{"compound": "(101̄1)-oriented CoPt₂Cu₂ surface", "space_group": "R3̄m", "system": "9.2-Å-thick slab", "method": "r2SCAN", "surface energy γ [J/m2]": 1.89}
{"compound": "ScPbIO6", "space_group": "P312", "system": "(11-20) surface, 10.7 Å film", "method": "mBEEF", "remark": "doubtful: it includes the strain energy of another functional's geometry", "surface energy γ [J/m2]": 1.01}
{"compound": "In₂TeS", "system": "neutral vacant Te site in a sheet, cell size N_atoms = 36", "method": "PBEsol", "remark": "doubtful", "ionization energy [eV]": 5.81}
{"compound": "Ca₃PtZn₈", "space_group": "R3̄m", "system": "Ag substitutional on Zn (6-fold site), 1-in-32 replacement", "method": "HSE06", "DOS within ~0.4 eV of EF [states/eV per atom]": 0.370}
{"compound": "In₇AsSb₆", "space_group": "R3m", "system": "neutral vacant Sb site (site 4 of 6), relative to the pure elements, supercell of 42 atoms", "method": "r2SCAN+D3(BJ)", "remark": "doubtful: it includes the strain energy of another functional's geometry", "formation energy E_f [eV]": 2.78}
{"compound": "(001)-oriented PdPS surface", "space_group": "P2₁3", "system": "11.6-Å-thick slab", "method": "HSE06", "remark": "doubtful: it includes the strain energy of another functional's geometry", "surface energy γ [J/m2]": 0.24}
{"compound": "(110)-oriented Li₂CaGe surface", "space_group": "Fm3̄m", "system": "13.9-Å-thick slab", "method": "r2SCAN", "surface energy γ [J/m2]": 0.77}
{"compound": "BaPt2Sb2", "space_group": "C2/m", "system": "neutral Ba vacancy, 40-atom cell, from the pure elements", "method": "rev-vdW-DF2", "remark": "doubtful: it includes the strain energy of another functional's geometry", "formation energy E_f [eV]": 3.73}
{"compound": "MnAg₃Se₄", "space_group": "I4̄2m", "system": "Mo substitutional on Mn, 1-in-4 replacement", "method": "PBEsol", "substitutional energy [eV]": -0.14}
{"compound": "YSc₄AlN₆", "space_group": "Cm", "system": "Se substitutional on N (next to 1 Al, 3 Sc and 2 Y), 1-in-12 replacement", "method": "PBEsol", "substitutional energy [eV]": 3.05}
{"compound": "Cu₄MnSe₄", "space_group": "I4̄2m", "method": "HISS", "largest on-site spin moment [Bohr magnetons]": 4.243}
{"compound": "ZrNbSe₂Te₂", "space_group": "P2/m", "system": "neutral vacant Te site, relative to the pure elements, supercell of 24 atoms", "method": "optB88-vdW", "remark": "doubtful: it includes the strain energy of another functional's geometry", "formation energy E_f [eV]": 2.21}
{"compound": "(110)-oriented Y₂ScZn surface", "space_group": "P4mm", "system": "12.1-Å-thick slab", "method": "HSE06", "workfunction [eV]": 3.06}
{"compound": "Co₇Pd₄Ni₃", "space_group": "P3m1", "system": "Pt substitutional on Pd (site 4 of 4), 25% Pt doping", "method": "PBEsol", "DOS within ~0.4 eV of EF [states/eV per atom]": 1.149, "spin polarization around the Fermi energy [%]": -56.28, "total magnetization of the cell [Bohr magnetons]": 14.98, "largest on-site spin moment [Bohr magnetons]": 1.848}
{"compound": "Zn2GeTe4", "space_group": "I-42m", "system": "neutral Te-on-Zn antisite, 35-atom cell", "method": "r2SCAN", "avg. 1NN radial relaxation around the defect (+ outward, − inward) [Å]": 0.380, "largest displacement of a host atom [Å]": 0.405}
{"compound": "(001)-oriented LaPd₄Sn₆ surface", "space_group": "I4̄2m", "system": "5.0-Å-thick slab", "method": "r2SCAN", "mean nearest-neighbour distance [Å]": 2.759, "vertical distance between the film's topmost and bottommost nuclei [Å]": 3.999, "shortest interatomic distance [Å]": 2.688}
{"compound": "SiC₃O₈", "space_group": "C2", "method": "PBEsol", "remark": "doubtful: the cell and its end members may not have kept one structure", "mixing energy relative to SiO₂ and CO₂ in the P1 structure [meV per atom]": 19.31}
{"compound": "(112̄0)-oriented V₂ZnN surface", "space_group": "R3̄m", "system": "4.3-Å-thick slab", "method": "optB88-vdW", "workfunction [eV]": 3.66}
{"compound": "SrScAgTe3", "space_group": "P21/m", "method": "r2SCAN-L", "calculated lowest direct bandgap [eV]": 0.695}
{"compound": "Ti₆Ni₇Al₁₆", "space_group": "Fm3̄m", "system": "Co substitutional on Ni (site 1 of 2), 1-in-7 replacement", "method": "optB88-vdW", "DOS within ~0.4 eV of EF [states/eV per atom]": 0.428}
{"compound": "(010)-oriented BaN₆ surface", "space_group": "P2₁/m", "system": "10.8-Å-thick slab", "method": "HSE06", "calculated energy band gap [eV]": 4.99}
{"compound": "roterbärite (CuPdBiSe₃)", "system": "(001)-oriented surface, 13.3-Å-thick slab", "method": "r2SCAN+D3(BJ)-ATM", "electron affinity (EA) [eV]": 4.58}
{"compound": "FeIrGa", "space_group": "P-62m", "method": "LDA", "DOS within ~0.2 eV of EF [states/eV per atom]": 0.616, "spin polarization around the Fermi energy [%]": -22.99, "largest on-site spin moment [Bohr magnetons]": 2.639}
{"compound": "CaMg₂P₂O₈", "space_group": "P3̄", "method": "AM05", "average electron effective mass [m0]": 0.49}